[PBE+U] Ag3NiB2O6 in P21/c: cell parameter a = 5.244 Å, b-axis lattice constant = 6.436 Å, unit-cell edge length c = 9.916 Å, lattice angle β of the conventional cell = 121.1 degrees
[DFT (PBE)] orthorhombic InTaO2S2 in Cmmm, orthorhombic: cell parameter a = 6.752 Å, b-axis lattice constant = 8.894 Å, unit-cell edge length c = 3.403 Å, D_calc = 6.369 g cm⁻³, nearest-neighbor distance averaged over all atoms = 2.176 Å
[DFT (PBE)] LaCo3Sn7 in R-3c: cell parameter a = 8.511 Å, unit-cell edge length c = 22.05 Å
[DFT (r2SCAN)] Pd3Ga7 in Im-3m: cell parameter a = 8.780 Å, D_calc = 7.924 g cm⁻³, nearest-neighbor distance averaged over all atoms = 2.579 Å [experiment: a = 8.76 Å (Ir3Sn7 type)]
[DFT (PBEsol)] tetragonal niobium dioxide in I41/amd, tetragonal: cell parameter a = 4.001 Å, unit-cell edge length c = 8.713 Å, D_calc = 5.948 g cm⁻³, nearest-neighbor distance averaged over all atoms = 2.001 Å, minimum distance from O to its nearest neighbors = 2.001 Å, maximum distance from O to its first-shell neighbors = 2.139 Å [experiment: NbO2 (tetragonal, I41/a): density 5.9 g/cm³ (theoretical density)]
[DFT (PBE)] cubic Pr6Fe4Pt13 in Im-3m, cubic: cell parameter a = 9.698 Å
[DFT (PBEsol)] monoclinic GeSi2N4 in Pm, monoclinic, (001) in-plane biaxial strain of -1.2%: cell parameter a = 7.664 Å, b-axis lattice constant = 2.932 Å, unit-cell edge length c = 7.802 Å, D_calc = 4.016 g cm⁻³, nearest-neighbor distance averaged over all atoms = 1.748 Å, minimum distance from N to its nearest neighbors = 1.722 Å
[DFT (PBEsol)] orthorhombic FeCoNi in Amm2, orthorhombic, (001) in-plane biaxial strain of -1.5%: cell parameter a = 3.983 Å, b-axis lattice constant = 2.414 Å, unit-cell edge length c = 13.08 Å, D_calc = 9.167 g cm⁻³, nearest-neighbor distance averaged over all atoms = 2.412 Å, minimum distance from Ni to its nearest neighbors = 2.414 Å